Calculated properties

With rev-vdW-DF2//r2SCAN+rVV10, we obtain for the reaction Hf(OtBu)4 → C16H35HfO4* + H* (by C-H scission; Hf(OtBu)4 = tetrakis(tert-butoxo)hafnium) at a full inhibitor layer of (dimethylamino)trimethylsilane (bound by SiMe3(NMe2) → SiC5H14N* + ½ H2; 1.9 per nm²), less one molecule per cell, on bare Ru(0001) surface (1.57 nm² periodic slab model) (remark: not checked against measurements; the inhibitors move aside, over an unknown barrier) a reaction energy with the products still adsorbed, referenced to the separated reactants of -1.03 eV.
With optB88-vdW//rev-vdW-DF2, we obtain for scission of surface-bound CCCCC into surface-bound CCC and C2 on Mo(110) (remark: not checked against measurements) a ΔEr (each adsorbed species calculated separately) of -0.93 eV.
With r2SCAN+rVV10//rev-vdW-DF2, we obtain for the reaction C2* → 2 C* on Si-terminated TiSi(210) (axes b < c < a) (remark: not checked against measurements; the surface itself rearranges) a ΔEr (each adsorbed species calculated separately) of 1.05 eV.
With r2SCAN+rVV10, we obtain for the reaction MoCl5 → MoCl4* + Cl* at a full inhibitor layer of trimethoxy(propyl)silane (bound by Si(nPr)(OMe)3 → SiC5H13O2* + CH2O* + ½ H2; 2.0 per nm²) on bare W(110) surface (1.48 nm² periodic slab model) (remark: not checked against measurements; the reference layer relaxed to a lower form) a reaction energy with the products still adsorbed, referenced to the separated reactants of -2.20 eV.
Calculations on the reaction O-H* + SiH2(NEt2)2 → O-SiH2(NEt2)* + HNEt2 (SiH2(NEt2)2 = bis(diethylamino)silane) at a full inhibitor layer of (dimethylamino)trimethylsilane (bound by SiMe3(NMe2) + H* → SiC3H9* + C2H7N; 0.7 per nm²) on methylated amorphous SiO2 (a model of SiOCH), with 2.8 Si-CH3 and 1.4 OH per nm² (1.45 nm² cell) with rev-vdW-DF2//r2SCAN+rVV10 (remark: not checked against measurements; one patch of a glass that a learned potential made; the slab may have a lower form) yield an overall reaction energy, separated reactants to separated products of -0.32 eV.